At the r²SCAN level, trigonal Al4HfC4 (space group P-3m1, #164) shows a ΔH_f of -0.4 eV atom⁻¹.
At the HSE06+D3 level, PbMgGa2O4(OH)4 (space group P-1) shows a theoretical band gap with SOC of 3.59 eV, a density of 5.89 g cm⁻³ and an energy relative to competing phases of 22 meV atom⁻¹.